Calculated properties

At the r²SCAN+rVV10 level, a free-standing ZrO₂ slab (parent phase: polar orthorhombic Pca21, orientation: (100), cation layers: 6) (c-axis polarization, (1×2) surface cell, unpassivated, 1 Sn on Zr sites in a 51 Å² cell, dopants in the second cation layer) (remark: not checked against measurements) shows a solution energy (taking up rutile SnO2 and giving off monoclinic ZrO2) of 0.208 eV per Sn and a Δ(E_vac,near − E_vac,far) on doping (faces near to and far from the dopants) of 0.19 eV.